Computed values

formula  symmetry  case  theory  result
Mo3ReS8  P-6m2  +0.8% biaxial strain in the (0001) plane  PBE+D3(BJ)  lattice parameter a 3.171 Å; lattice parameter c 23.91 Å; ρ_calc 5.826 g/cm³; average nearest-neighbor distance ⟨d_NN⟩ 2.402 Å; min. S–1NN distance 2.394 Å; longest S–neighbour distance in the first coordination sphere 2.405 Å
Pb3Si5  Pmm2, orthorhombic  +1% uniaxial strain along [100]  r2SCAN  lattice parameter a 4.099 Å; b-axis lattice constant 4.239 Å; lattice parameter c 12.42 Å; ρ_calc 5.864 g/cm³; average nearest-neighbor distance ⟨d_NN⟩ 2.509 Å; min. Si–1NN distance 2.409 Å
CoPd  Pm-3m, cubic  -  PBEsol  lattice parameter a 2.954 Å; ρ_calc 10.65 g/cm³; average nearest-neighbor distance ⟨d_NN⟩ 2.558 Å
Ag5CuSn2  Pmm2, orthorhombic  -  PBE  lattice parameter a 4.816 Å; b-axis lattice constant 5.948 Å; lattice parameter c 5.215 Å; ρ_calc 9.341 g/cm³; average nearest-neighbor distance ⟨d_NN⟩ 2.925 Å